- amorphous 5:1:6 indium-gallium-zinc oxide, Zn atom (bonded to 4 O; 3.10 Å from the defect) at an O vacancy holding one H (charge -1; as H on metal; the missing O was bonded to 2 In and 2 Zn; nearest metals Zn at 2.0 Å, In at 2.0 Å, Zn at 2.2 Å, In at 2.4 Å and Zn at 3.1 Å): HSE06 on r2SCAN geometries (remark: such values missed their lab check; a learned potential made the glass; it may ionize in a larger cell; metals trap two of the electrons, and in HSE06 such forms are almost never as stable as charge +1) electric quadrupole interaction constant C_Q(⁶⁷Zn) 11.2 MHz